Calculated properties

At the PBEsol level, CuAgIn2Se2Te2 [P1] ([010]–[100] shear strain: +2.25%) shows an energy relative to the unstrained cell of 1.074 meV/atom and a shear stress of 0.543 GPa.